DFT results

Formula; Case; Functional; Remark; Log10 of the uptake rate on Ru(0001) over that on SiO2 (150 °C); Log10 of the uptake rate on Ru(0001) over that on SiO2 (250 °C); Log10 of the uptake rate on Ru(0001) over that on SiO2 (350 °C)
bare Ru(0001) vs. a-SiO2 (4.1 OH/nm²); "initial uptake of tetrakis(ethylmethylamido)hafnium after the inhibitor butanal (100 Pa; a layer with a one-molecule gap in each cell wherever it stays), 10 Pa precursor partial pressure"; transition-state theory on r2SCAN+rVV10 (no better than guessing on published processes); "this method missed its lab check on sticking probabilities; first steps on ideal surfaces, not a film's selectivity; one patch of a glass that a learned potential made; the slab has a lower form; this approach missed its lab check on selectivity; uptake on Ru(0001) may be too high; uptake on SiO2 may be too high"; -6.0; -6.9; -7.5